Q: What does HSE06-D3(BJ) on r2SCAN+rVV10 geometries give for the AcBbA BcCaB → AcBbA CaAbC sliding pathway of bilayer α-In2Se3 with its four-coordinate sides face to face (0.5 GPa out-of-plane compression, bottom-to-top site notation, anions capitalized) (remark: not checked against measurements; a layer's own planes slip at some shifts, so it may keep its form only by symmetry)?
A: The change in the electrostatic potential step (top vacuum minus bottom vacuum) is -1.2 mV and the half the magnitude of the change in 2D out-of-plane polarization on switching is 0.005 pC/m.

Q: What does HSE06-D3(BJ) on r2SCAN+rVV10 geometries give for a parallel H-MoTe2 bilayer switching from AbA BcB to AbA CaC stacking by interlayer sliding (sites labeled bottom to top, uppercase for anions and lowercase for cations) (remark: not checked against measurements)?
A: The change in the electrostatic potential step (top vacuum minus bottom vacuum) is 102.2 mV and the half the magnitude of the change in 2D out-of-plane polarization on switching is 0.453 pC/m.

Task: estimate the r2SCAN+rVV10 result for a parallel bilayer of HfS2 on H-MoTe2 sliding from AbA BcA to AbA CaB stacking (stacking order: bottom → top, anions: uppercase, in-plane lattices: strained to match) (remark: not checked against measurements; rough, as the gap is nearly or fully closed).
Answer: change in the electrostatic potential step (top vacuum minus bottom vacuum) 21.8 mV, half the magnitude of the change in 2D out-of-plane polarization on switching 0.096 pC/m, interlayer binding energy (in AbA BcA stacking) 19.74 meV/Å², sliding barrier (out of AbA BcA stacking) 29.33 meV per unit cell, sliding barrier per area (out of AbA BcA stacking) 2.642 meV/Å² and barrier height ΔE for sliding out of the AbA CaB registry 2.55 meV per unit cell

Q: What does HSE06-D3(BJ) on r2SCAN+rVV10 geometries give for an anti-aligned PtSe2-on-ZrS2 bilayer under in-plane interlayer translation from the AbC AcB to the AbC BaC registry (stacking order: bottom → top, anions: uppercase, in-plane lattices: strained to match) (remark: not checked against measurements)?
A: The change in the electrostatic potential step (top vacuum minus bottom vacuum) is -84.6 mV and the half the magnitude of the change in 2D out-of-plane polarization on switching is 0.374 pC/m.

Task: estimate the HSE06-D3(BJ) on r2SCAN+rVV10 geometries result for a bilayer of WSSe (S-W-Se from the bottom) on WSSe (Se-W-S from the bottom) sliding from AbA BcB to AbA CaC stacking (sites labeled bottom to top, uppercase for anions and lowercase for cations) (remark: not checked against measurements).
Answer: change in the electrostatic potential step (top vacuum minus bottom vacuum) 113.9 mV and half the magnitude of the change in 2D out-of-plane polarization on switching 0.504 pC/m

Q: What does HSE06-D3(BJ) on r2SCAN+rVV10 geometries give for a 0°-aligned MoS2 bilayer undergoing interlayer slip from AbA-BcB to AbA-CaC stacking (-4% equibiaxial strain, bottom-up stacking notation, uppercase anions) (remark: not checked against measurements)?
A: The change in the electrostatic potential step (top vacuum minus bottom vacuum) is 75.4 mV and the half the magnitude of the change in 2D out-of-plane polarization on switching is 0.334 pC/m.

Q: What does HSE06-D3(BJ) on r2SCAN+rVV10 geometries give for an antiparallel PtSe2 homobilayer switching from AbC AcB to AbC BaC stacking by interlayer sliding (-4% equibiaxial strain, bottom-up stacking notation, uppercase anions) (remark: not checked against measurements)?
A: The change in the electrostatic potential step (top vacuum minus bottom vacuum) is -131.2 mV and the half the magnitude of the change in 2D out-of-plane polarization on switching is 0.581 pC/m.

Q: What does HSE06-D3(BJ) on r2SCAN+rVV10 geometries give for a bilayer of PtSSe (S-Pt-Se from the bottom) on H-MoTe2 sliding from AbA BcA to AbA CaB stacking (stacking order: bottom → top, anions: uppercase, in-plane lattices: strained to match) (remark: not checked against measurements)?
A: The change in the electrostatic potential step (top vacuum minus bottom vacuum) is 183.1 mV and the half the magnitude of the change in 2D out-of-plane polarization on switching is 0.810 pC/m.

Task: estimate the HSE06-D3(BJ) on r2SCAN+rVV10 geometries result for a parallel bilayer of GaSe-type AlS on H-MoTe2 sliding from AbA BccB to AbA CaaC stacking (stacking order: bottom → top, anions: uppercase, in-plane lattices: strained to match) (remark: not checked against measurements).
Answer: change in the electrostatic potential step (top vacuum minus bottom vacuum) 0.5 mV and half the magnitude of the change in 2D out-of-plane polarization on switching 0.002 pC/m

Task: estimate the HSE06-D3(BJ) on r2SCAN+rVV10 geometries result for a parallel bilayer of WS2 sliding from AbA BcB to AbA CaC stacking (under a vertical pressure of 8 GPa, sites lettered from the bottom, anions in capitals) (remark: not checked against measurements).
Answer: change in the electrostatic potential step (top vacuum minus bottom vacuum) 271.9 mV and half the magnitude of the change in 2D out-of-plane polarization on switching 1.204 pC/m

Task: estimate the HSE06-D3(BJ) on r2SCAN+rVV10 geometries result for a parallel bilayer of PtS2 on H-MoTe2 sliding from AbA BcA to AbA CaB stacking (stacking order: bottom → top, anions: uppercase, in-plane lattices: strained to match) (remark: not checked against measurements).
Answer: change in the electrostatic potential step (top vacuum minus bottom vacuum) 180.3 mV and half the magnitude of the change in 2D out-of-plane polarization on switching 0.798 pC/m

Q: What does rev-vdW-DF2 give for a bilayer of α-In2Se3-type In2S3 (fourfold side down) sliding from AbBcA BaAcB to AbBcA CbBaC stacking (sites labeled bottom to top, uppercase for anions and lowercase for cations) (remark: not checked against measurements; rough, as the gap is nearly or fully closed; a layer's own planes slip at some shifts, so it may keep its form only by symmetry)?
A: The change in the electrostatic potential step (top vacuum minus bottom vacuum) is -5.1 mV and the half the magnitude of the change in 2D out-of-plane polarization on switching is 0.022 pC/m.

Q: What does HSE06-D3(BJ) on r2SCAN+rVV10 geometries give for a parallel bilayer of H-WTe2 on H-MoTe2 sliding from AbA BcB to AbA CaC stacking (stacking order: bottom → top, anions: uppercase, in-plane lattices: strained to match) (remark: not checked against measurements)?
A: The change in the electrostatic potential step (top vacuum minus bottom vacuum) is 100.4 mV and the half the magnitude of the change in 2D out-of-plane polarization on switching is 0.444 pC/m.

Task: estimate the HSE06-D3(BJ) on r2SCAN+rVV10 geometries result for a 0°-aligned WSe2 bilayer undergoing interlayer slip from AbA-BcB to AbA-CaC stacking (-1% equibiaxial strain, bottom-up stacking notation, uppercase anions) (remark: not checked against measurements).
Answer: change in the electrostatic potential step (top vacuum minus bottom vacuum) 81.0 mV and half the magnitude of the change in 2D out-of-plane polarization on switching 0.358 pC/m

Task: estimate the HSE06-D3(BJ) on r2SCAN+rVV10 geometries result for a bilayer of MoSSe (S-Mo-Se from the bottom) sliding from AbA BaB to AbA CbC stacking (sites labeled bottom to top, uppercase for anions and lowercase for cations) (remark: not checked against measurements).
Answer: change in the electrostatic potential step (top vacuum minus bottom vacuum) -14.2 mV and half the magnitude of the change in 2D out-of-plane polarization on switching 0.063 pC/m

Task: estimate the HSE06-D3(BJ) on r2SCAN+rVV10 geometries result for a bilayer of MoSSe (Se-Mo-S from the bottom) on MoSe2 sliding from AbA BcB to AbA CaC stacking (stacking order: bottom → top, anions: uppercase, in-plane lattices: strained to match) (remark: not checked against measurements).
Answer: change in the electrostatic potential step (top vacuum minus bottom vacuum) 80.9 mV and half the magnitude of the change in 2D out-of-plane polarization on switching 0.358 pC/m

Q: What does HSE06-D3(BJ) on r2SCAN+rVV10 geometries give for a bilayer of GaSe-type In2SSe (Se-In-In-S from the bottom) on InSe sliding from AbbA BaaB to AbbA CbbC stacking (sites lettered from the bottom, anions in capitals, strained to a common lattice) (remark: not checked against measurements)?
A: The change in the electrostatic potential step (top vacuum minus bottom vacuum) is 0.1 mV and the half the magnitude of the change in 2D out-of-plane polarization on switching is 0.000 pC/m.

Q: What does r2SCAN+rVV10 give for a parallel bilayer of GaSe sliding from AbbA BccB to AbbA CaaC stacking (sites lettered from the bottom, anions in capitals) (remark: not checked against measurements)?
A: The change in the electrostatic potential step (top vacuum minus bottom vacuum) is 35.4 mV, the half the magnitude of the change in 2D out-of-plane polarization on switching is 0.157 pC/m, the interlayer cohesive energy is 14.80 meV/Å^2, the interlayer sliding barrier is 13.75 meV per unit cell, the interlayer slip barrier per unit interface area is 1.129 meV/Å^2 and the 2D elastic stiffness c11 (single layer) is 84.3 N/m.

Task: estimate the HSE06-D3(BJ) on r2SCAN+rVV10 geometries result for an antiparallel bilayer of ZrS2 on GaSe sliding from AbbA BaC to AbbA CbA stacking (stacking order: bottom → top, anions: uppercase, in-plane lattices: strained to match) (remark: not checked against measurements).
Answer: change in the electrostatic potential step (top vacuum minus bottom vacuum) 2.0 mV and half the magnitude of the change in 2D out-of-plane polarization on switching 0.009 pC/m

Task: estimate the HSE06-D3(BJ) on r2SCAN+rVV10 geometries result for a bilayer of α-In2Se3-type Ga2S3 (fourfold side up) on α-In2Se3-type Ga2S3 (fourfold side down) sliding from AbBcA BaCcB to AbBcA CbAaC stacking (sites lettered from the bottom, anions in capitals) (remark: not checked against measurements).
Answer: change in the electrostatic potential step (top vacuum minus bottom vacuum) -29.9 mV and half the magnitude of the change in 2D out-of-plane polarization on switching 0.132 pC/m

Q: What does HSE06-D3(BJ) on r2SCAN+rVV10 geometries give for a parallel bilayer of SnS2 on GaS sliding from AbbA BcA to AbbA CaB stacking (sites lettered from the bottom, anions in capitals, strained to a common lattice) (remark: not checked against measurements)?
A: The change in the electrostatic potential step (top vacuum minus bottom vacuum) is 22.5 mV and the half the magnitude of the change in 2D out-of-plane polarization on switching is 0.100 pC/m.

Q: What does HSE06-D3(BJ) on r2SCAN+rVV10 geometries give for a 0°-aligned MoSe2 bilayer undergoing interlayer slip from AbA-BcB to AbA-CaC stacking (+1% equibiaxial strain, bottom-up stacking notation, uppercase anions) (remark: not checked against measurements)?
A: The change in the electrostatic potential step (top vacuum minus bottom vacuum) is 99.0 mV and the half the magnitude of the change in 2D out-of-plane polarization on switching is 0.438 pC/m.

Task: estimate the HSE06-D3(BJ) on r2SCAN+rVV10 geometries result for an antiparallel bilayer of SnS2 on GaSe sliding from AbbA BaC to AbbA CbA stacking (stacking order: bottom → top, anions: uppercase, in-plane lattices: strained to match) (remark: not checked against measurements).
Answer: change in the electrostatic potential step (top vacuum minus bottom vacuum) 10.3 mV and half the magnitude of the change in 2D out-of-plane polarization on switching 0.045 pC/m